Computed values

1. HfSeTe, atomically thin sheet: RPBE (remark: doubtful) work function 4.73 eV
2. rhombohedral La2CoNi (11-20) in R3m, 4.0 Å slab: DFT (PBEsol) (remark: doubtful: the cell's symmetry or starting geometry may have kept it from a lower structure) work function 2.26 eV
3. tetragonal ThSb2 (100) in P4/nmm, 8.7 Å slab: rev-vdW-DF2 work function 4.97 eV
4. HfTaN2 in P-6m2, (11-20) surface, 4.5 Å film: DFT (PBE) work function 3.91 eV
5. NiAs-type SnCu (10-10), 3.6 Å slab: DFT (PBEsol) work function 4.35 eV
6. AlCu, film with its surfaces parallel to the (110) planes, thickness of about 8 Å, with substitution of the outermost Al by Ir: MS2 work function 5.03 eV
7. half-Heusler LiInSn (110), 7.1 Å slab: DFT (PBEsol) work function 4.19 eV
8. Mo2AsP in Pmn21, (100) surface, 6.5 Å film: DFT (PBEsol) work function 4.45 eV
9. B1 HfN (001), 11.3 Å slab: RPBE work function 2.15 eV; vs expt.: HfN (Fm-3m): work function = 3.7 eV
10. cubic IrSi2 (111) in Fm-3m, 9.8 Å slab: vdW-DF-C09 work function 5.13 eV
11. tetragonal ordered Hf0.2Ti0.8N (001) in I4/m, 4.3 Å slab: DFT (r2SCAN) work function 2.38 eV
12. HfNi, film with its surfaces parallel to the (010) planes, with a thickness of about 15 Å: DFT (PBE) work function 3.94 eV
13. TiVS2, (010) film, about 12 Å thick (on the ordered crystal's own axes), with Zr for the outermost Ti: DFT (PBE) work function 3.04 eV
14. orthorhombic ordered Ta0.5Nb0.5As (010) in Imm2, 5.2 Å slab: hybrid DFT (HSE06) work function 4.65 eV
15. alpha-ZrSi (001), 5.3 Å slab: DFT (r2SCAN) work function 3.96 eV
16. orthorhombic ordered Ta0.5Nb0.5Sb (010) in Imm2, 9.3 Å slab: DFT (PBEsol) work function 4.61 eV
17. monoclinic W2MoGeSi5 (010) in Cm, 9.1 Å slab: DFT (PBE) work function 4.33 eV
18. trigonal Nb3W2Mo (11-20) in P3m1, 4.6 Å slab: DFT (PBE) work function 4.40 eV
19. hexagonal Zr3Ru3VSi2 (10-10) in P-62m, 22.9 Å slab: DFT (PBE) work function 3.47 eV
20. BiSb3Se3Te3, neutral Se antisite on the Sb site (next to 3 Se and 3 Te) in a sheet, 20-atom simulation cell: DFT (PBEsol) (remark: doubtful) work function 5.27 eV
21. cubic CrTe (001) in Fm-3m, 11.4 Å slab: r2SCAN+rVV10 work function 4.50 eV
22. fluorite-type AuGa2 (111), 3.5 Å slab: DFT (r2SCAN) work function 4.32 eV
23. CoAl, film with its surfaces parallel to the (110) planes, thickness of about 10 Å, with substitution of the outermost Al by Pt: DFT (PBEsol) work function 5.42 eV
24. monoclinic K2PbSiTe4 (010) in C2/m, 10.5 Å slab: WC work function 3.75 eV